* strontium copper arsenide (Sr2Cu6As5) (space group No. 139): DFT-r2SCAN N(E) within ~0.4 eV of EF 0.278 states/eV per atom
* TaRh5Ga4 intermetallic (space group No. 123), Vac_{Rh}× center (14-fold site), 40-atom cell: r2SCAN+SOC N(E) within ~0.4 eV of EF 0.374 states/eV per atom
* hafnium vanadium phosphide (HfV2P) (space group No. 63), B_{i}× center, 24-atom cell: r2SCAN+SOC N(E) within ~0.4 eV of EF 0.499 states/eV per atom
* Pd6AlSn2 intermetallic (space group No. 189), Zn_{Sn} center, 25% Zn: HSE12s N(E) within ~0.4 eV of EF 0.289 states/eV per atom
* hafnium tin selenide (Hf2Sn3Se10) (space group No. 12): SG4 N(E) within ~0.4 eV of EF 0.342 states/eV per atom
* hexagonal C40 titanium disilicide: DFT-PBEsol N(E) within ~0.4 eV of EF 0.425 states/eV per atom
* V3Co5 intermetallic (space group No. 65): DFT-PBEsol N(E) within ~0.4 eV of EF 1.147 states/eV per atom, spin polarisation in the vicinity of the Fermi level 0.80 %, maximum site-projected spin moment 0.085 Bohr magnetons
* Ti6N2O (space group No. 162): DFT-r2SCAN N(E) within ~0.4 eV of EF 0.664 states/eV per atom